Computed values

With one-shot HSE06 on r2SCAN+rVV10 orbitals and geometries, we obtain for an unsupported 12-cation-layer HfO2 (112) slab cleaved from the tetragonal P42/nmc phase (indexing cell: 3.6 × 3.6 × 5.2 Å, adsorbates: none, symmetry: constrained) (remark: not checked against measurements) a relative energy of the parent bulk polymorph, referenced to bulk monoclinic P21/c of 155.5 meV per cation.
Calculations on a free-standing (001) slab of antipolar orthorhombic (Pbca) ZrO2 with 4 cation layers (indices based on a 10.1 × 5.3 × 5.1 Å unit cell, bare surfaces) with LDA on r2SCAN+rVV10 geometries (remark: not checked against measurements) yield a relative energy of the parent bulk polymorph, referenced to bulk monoclinic P21/c of 26.4 meV per cation.